Calculations on the (11-20) surface of Ga3NPSb in P3m1 (7.5 Å thick) with r2SCAN yield a surface energy of 0.15 J/m2.
With HISS+SOC, we obtain for SnIr2LaSb in P4/nmm a calculated band gap of 0.00 eV.
With optB86b-vdW, we obtain for Fe substituting for Ni in NbNi2Al5 in C2/m (1 in 8) (remark: doubtful: it includes the strain energy of another functional's geometry) a substitution energy of 0.38 eV.
With SevenNet-0 (machine-learned potential), we obtain for Y4CaBaO8 in F-43m a shear modulus (Hill average) of 33.68 GPa, a Young's modulus (Hill average) of 91.16 GPa, a highest zone-centre vibration of the computed cell of 565.3 cm⁻¹, an energy of mixing from BaY2O4 and CaY2O4 in the Fd-3m structure of 10.39 meV/atom, a Poisson's ratio (Hill average) of 0.353 and a longitudinal speed of sound in a polycrystal of 5.714 km/s.
Calculations on Ag2K2Rb2AsP in Pm with PBEsol yield a volume of 29.7 Å³/atom.
Calculations on P_C in FeMnCs2C6N6 in I4/mmm (1 of 12 replaced) with LDA yield a density of states within about 0.4 eV of the Fermi level of 0.240 states/eV per atom, a spin polarisation near the Fermi level of -48.22 %, a net spin moment of the cell of 0.996 μB and a largest spin moment on one atom of 0.859 μB.
With PBEsol, we obtain for the (10-11) surface of SnPd6La2 in P-3m1 (7.7 Å thick) a surface energy of 1.17 J/m2.
With AM05, we obtain for CdNa2SiSeS3 in Cm a hole mass (harmonic mean over directions) of 0.971 m_e and an energy of mixing from Na2CdSiSe4 and Na2CdSiS4 in the I-42m structure of 2.994 meV/atom.
Calculations on the (100) surface of ScGeO in P4/nmm (9.2 Å thick) with MACE-MPA-0 (machine-learned potential) yield a surface energy of 0.87 J/m2.
With r2SCAN, we obtain for the (110) surface of PdAu2Sn4 in C2/m (11.7 Å film) a density of states within about 0.2 eV of the Fermi level of 0.397 states/eV per atom.
Calculations on Mo9TiHf2 in Immm with PBEsol yield a density of states within about 0.4 eV of the Fermi level of 0.677 states/eV per atom, a shear modulus (Hill average) of 89.30 GPa, a Young's modulus (Hill average) of 236.7 GPa, a highest zone-centre vibration of the computed cell of 271.5 cm⁻¹, an energy of mixing from TiMo3 and HfMo3 in the Immm structure of 5.092 meV/atom and a Poisson's ratio (Hill average) of 0.325.
Calculations on C_N (site 7 of 8) in Nb3Ta4ZrN8 in P3m1 (x_C = 12.5%) with OFR2 yield a density of states within about 0.4 eV of the Fermi level of 0.293 states/eV per atom.
With optPBE-vdW, we obtain for Ag2YSr2 in P4/mbm a density of states within about 0.4 eV of the Fermi level of 0.930 states/eV per atom.
Calculations on MgScCo4B4 in P4/mmm with LDA yield a density of states within about 0.4 eV of the Fermi level of 0.418 states/eV per atom.
Calculations on V_Sn^× in SnY4PTe2 in P2/m (32-site supercell) with r2SCAN yield a mean outward shift of the defect site's first shell of neighbours of -0.028 Å and a largest shift of a host atom of 0.063 Å.
With r2SCAN+SOC, we obtain for Ag3Ga2Al6 in R-3m (remark: doubtful) a density of states within about 0.4 eV of the Fermi level of 0.310 states/eV per atom.
Calculations on the (311) surface of L12 Rh3Nb (3.5 Å thick) with PBEsol yield a surface energy of 3.06 J/m2.
Calculations on O_i^× in Cu6MgO8 in Fm-3m (30-atom simulation cell, with respect to the elemental phases) with HSE06 (remark: doubtful: it includes the strain energy of another functional's geometry) yield a formation energy of 1.76 eV.
With PET-OMAD-S (machine-learned potential), we obtain for the (001) surface of Ni4Au2Si7 in C2/m (7.5 Å film) a surface energy of 1.88 J/m2.
Calculations on Al4GaIn3N8 in Cm with RS-DDH yield a calculated widest gap near the Fermi level of 2.554 eV and a calculated gap between filled and empty levels of 2.554 eV.
With TPSS, we obtain for Ga6Cu6Zr in Immm a density of states within about 0.4 eV of the Fermi level of 0.254 states/eV per atom.
With PBEsol, we obtain for W5Ti2 in R-3m an elastic constant C33 of 405.1 GPa, an elastic constant C44 of 94.88 GPa and a Poisson's ratio (Hill average) of 0.336.
With r2SCAN, we obtain for MgHg3SeTe3 in Pmm2 (remark: doubtful: the gap is so narrow that the bands may be inverted) a hole mass (harmonic mean over directions) of 0.398 m_e.
With LDA, we obtain for the (110) surface of SnSeTe in Pnma (7.8 Å film) (remark: doubtful: it includes the strain energy of another functional's geometry) a surface energy of 0.37 J/m2.